DFT results

amorphous HfO$_{2}$ with 6.7×10¹⁴ OH/cm², HfCl4 adsorbed on a full inhibitor layer of hexafluoroacetylacetone (enol) (bound by Hhfac + OH* → C5HO2F6* + H2O; 2.5 per nm²), less one molecule per cell,, 1.19 nm² cell by ωB97M-V//r²SCAN+rVV10 (remark: not checked against measurements; includes a rearrangement of the surface; one patch of a glass that a learned potential made; the reference layer relaxed to a lower form) => energy of molecular adsorption, with negative values meaning bound -1.80 eV
bare (100) face of TiN, MoO2Cl2 adsorbed on a full inhibitor layer of hexafluoroacetylacetone (enol) (bound by Hhfac → C5HO2F6* + ½ H2; 2.8 per nm²), less one molecule per cell,, 1.78 nm² cell by rev-vdW-DF2//r²SCAN+rVV10 (remark: not checked against measurements; its electronic state is in doubt) => energy of molecular adsorption, with negative values meaning bound -2.25 eV